DFT results

crystal & case & theory & remark & result \\
\hline
hexafluorobutadiene adsorbed on amorphous Si3N4 with 4.3 NH2 and 4.3 NH per nm² & non-dissociative adsorption, θ = 0.86 nm⁻² & HSE06-D3//r²SCAN+rVV10 & not checked against measurements; one small patch, and a learned potential made the glass; the surface is metastable, as it has a lower form; at best metastable, as a reacted form is lower in r2SCAN+rVV10 & adsorption energy (negative if bound) -0.50 eV \\
Ir(MeCp)(chd) adsorbed on Ir(111) precovered with 5.0 O per nm² & 1.61 nm² cell, chd: 1,3-cyclohexadiene & r²SCAN+rVV10//rev-vdW-DF2 & the same calculation in rev-vdW-DF2 missed its lab check on clean surfaces & adsorption energy E$_{ads}$ (negative = bound) -1.73 eV; E$_{ads}$ − E$_{ads}$(clean surface), positive if weaker -0.16 eV \\
AlMe3 adsorbed on amorphous Al2O3 with 7.2 F per nm² & coverage 0.90 per nm², intact & HSE06-D3//r²SCAN+rVV10 & not checked against measurements; partly dissociated, with a bond stretched by over 18%; one small patch, and a learned potential made the glass; counts from the monomer, though the vapour can be largely dimers; the surface is metastable, as it has a lower form; at best metastable, as a reacted form is lower in r2SCAN+rVV10; a bond of the surface opens & adsorption energy (negative if bound) -1.47 eV \\
NH3 adsorbed on Ru(0001) & - & RPBE//rev-vdW-DF2 & the same calculation in rev-vdW-DF2 missed its lab check & adsorption energy E$_{ads}$ (negative = bound) -0.64 eV \\
Ga(iPr)3 adsorbed on α-cristobalite SiO2(101) with 4.9 single silanols per nm² & non-dissociative adsorption, θ = 0.61 nm⁻² & ωB97M-V//r²SCAN+rVV10 & the same calculation in r2SCAN+rVV10 missed its lab check & adsorption energy (negative if bound) -1.10 eV \\
BuNH2 adsorbed on Co(0001), with a full layer of H in fcc hollows & coverage 1.19 per nm², intact & vdW-DF2 & not checked against measurements & adsorption energy (negative if bound) -0.47 eV \\
CO on an unpassivated Ge(100) wafer surface, p(2×2) with buckled dimers & non-dissociative adsorption, θ = 0.78 nm⁻² & HSE06-D3//r²SCAN+rVV10 & the same calculation in r2SCAN+rVV10 missed its lab check & adsorption energy (negative if bound) -0.64 eV \\
SiCl4 adsorbed on bare θ-TaN(0001), ending in Ta & coverage 1.12 per nm², intact & RPA@PBEsol//r²SCAN+rVV10 & not checked against measurements; the surface is metastable, as it has a lower form; at best metastable, as a reacted form is lower in r2SCAN+rVV10 & adsorption energy (negative if bound) -0.35 eV \\
Si(100)-(2×1) with one Cl on each dimer atom and adsorbed TiI4 & adsorbed without dissociation, 0.85/nm² & r²SCAN+rVV10 & not checked against measurements; at best metastable, as a reacted form is lower in r2SCAN+rVV10 & adsorption energy (negative if bound) -0.42 eV \\
atomic F coadsorbed with 8.0 preadsorbed O atoms per nm² on Mo(110) & surface cell area 1.12 nm² & RPBE//rev-vdW-DF2 & the same calculation in rev-vdW-DF2 missed its lab check on clean surfaces & adsorption energy E$_{ads}$ (negative = bound) -4.43 eV; E$_{ads}$ − E$_{ads}$(clean surface), positive if weaker 0.19 eV \\
CH$_{3}$(ads) on Al$_{3}$Sc(111) with Al/Sc termination & - & optB88-vdW//rev-vdW-DF2 & the same calculation in rev-vdW-DF2 missed its lab check & adsorption energy E$_{ads}$ (negative = bound) -2.15 eV; formation energy w.r.t. CH$_{4}$(g) + H$_{2}$(g) 0.27 eV \\
EtOH adsorbed on fluorinated rutile TiO2(110), with 5.2 terminal F and 5.2 bridging F per nm² & non-dissociative adsorption, θ = 0.87 nm⁻² & HSE06-D3//r²SCAN+rVV10 & not checked against measurements; depends on the slab's thickness; the surface is metastable, as it has a lower form & adsorption energy (negative if bound) -0.55 eV \\
EtOH adsorbed on hydroxylated monoclinic HfO2(001), with 7.6 bridging OH per nm² & non-dissociative adsorption, θ = 0.95 nm⁻² & RPBE-D3//r²SCAN+rVV10 & not checked against measurements & adsorption energy (negative if bound) -0.95 eV \\
SiPh(OMe)3 adsorbed on amorphous Si2N2O with 1.7 NH2, 3.4 OH and 3.4 NH per nm² & non-dissociative adsorption, θ = 0.85 nm⁻² & ωB97M-V//r²SCAN+rVV10 & not checked against measurements; one small patch, and a learned potential made the glass; the surface is metastable, as it has a lower form & adsorption energy (negative if bound) -1.11 eV \\
trisilylamine adsorbed on a free monolayer of MoS2, with one top S in 16 missing & non-dissociative adsorption, θ = 0.72 nm⁻² & RPBE-D3//r²SCAN+rVV10 & not checked against measurements & adsorption energy (negative if bound) -0.59 eV \\
HN(CH$_{3}$)$_{2}$(ads) on NiAl(110) with Al/Ni termination & - & optB88-vdW//rev-vdW-DF2 & the same calculation in rev-vdW-DF2 missed its lab check & adsorption energy E$_{ads}$ (negative = bound) -1.16 eV; E$_{f}$ [CH$_{4}$(g)/NH$_{3}$(g)/H$_{2}$(g) reference] 0.72 eV \\
TaCl$_{5}$ on clean monoclinic ZrO$_{2}$($\bar{1}$11) & non-dissociative adsorption, θ = 0.75 nm⁻² & rev-vdW-DF2//r²SCAN+rVV10 & not checked against measurements & adsorption energy (negative if bound) -2.93 eV \\
TiCpCl3 adsorbed on Al-terminated γ-TiAl(110) & - & r²SCAN+rVV10//rev-vdW-DF2 & the same calculation in rev-vdW-DF2 missed its lab check; the energy of spin polarization is rev-vdW-DF2's; the slab's lower magnetic state isn't used & adsorption energy E$_{ads}$ (negative = bound) -0.90 eV; ΔE$_{form}$ (ref. Ti(s), CH$_{4}$(g), HCl(g), H$_{2}$(g)) 0.66 eV \\
CH$_{3}$C(CH$_{2}$)NH$_{2}$ on Rh(111) & - & RPBE//rev-vdW-DF2 & the same calculation in rev-vdW-DF2 missed its lab check & adsorption energy E$_{ads}$ (negative = bound) -0.57 eV; E$_{f}$ [CH$_{4}$(g)/NH$_{3}$(g)/H$_{2}$(g) reference] 3.08 eV \\
SiH3(NMe2) adsorbed on bare bixbyite Y2O3(111) & non-dissociative adsorption, θ = 0.52 nm⁻² & r²SCAN+rVV10 & not checked against measurements & adsorption energy (negative if bound) -1.80 eV \\
CH$_{3}$C(CH$_{2}$)CH$_{3}$ on (110)-oriented tetragonal MoSi$_{2}$ with a mixed Mo/Si terminating layer & - & rev-vdW-DF2 & this method missed its lab check & adsorption energy E$_{ads}$ (negative = bound) -1.16 eV; formation energy w.r.t. CH$_{4}$(g) + H$_{2}$(g) 2.13 eV \\
H2O adsorbed on fluorinated hexagonal La2O3(0001), with 15.0 F per nm² & non-dissociative adsorption, θ = 0.83 nm⁻² & RPBE-D3//r²SCAN+rVV10 & not checked against measurements; one of several forms of this termination; the surface is metastable, as it has a lower form; a bond of the surface opens & adsorption energy (negative if bound) -0.63 eV \\
InCl$_{3}$/hydroxylated bixbyite In$_{2}$O$_{3}$(111), bridging OH density 3.4 nm⁻² & non-dissociative adsorption, θ = 0.56 nm⁻² & RPBE-D3//r²SCAN+rVV10 & not checked against measurements; counts from the monomer, though the vapour can be largely dimers & adsorption energy (negative if bound) -1.98 eV \\
Hf(OEt)4 adsorbed on bare W(110) & coverage 0.67 per nm², intact & rev-vdW-DF2 & the same calculation in r2SCAN+rVV10 missed its lab check; counts from the monomer, though the vapour can be largely dimers & adsorption energy (negative if bound) -3.49 eV \\